AuBiCa$_2$ (Fm$\bar{3}$m, no. 225) (biaxially strained by -0.75% in the (001) plane) was studied in r²SCANh, where its E(ε) − E(0) equals 1.094 meV atom⁻¹ and its average in-plane stress (tensile positive) equals -0.866 GPa.
Ba2Rh2Zn (R-3m) (-2.4% biaxial strain in the (0001) plane, other dimensions held) was studied in PET-OMat-S (machine-learned potential), where its E(ε) − E(0) equals 12.31 meV atom⁻¹ and its average in-plane stress (tensile positive) equals -2.436 GPa.